First-principles data

With DFT-HSE06, we obtain for a Ta atom occupying a Si lattice site in 4H-silicon carbide (4H polytype, charge -1, spin 1, on the quasi-cubic site of Si, about C3v symmetry) a N↑ − N↓ summed over all C atoms of 0.45 electrons, a N↑ − N↓ summed over all Si atoms of 0.49 electrons and a N↑ − N↓ summed over all Ta atoms of 1.06 electrons.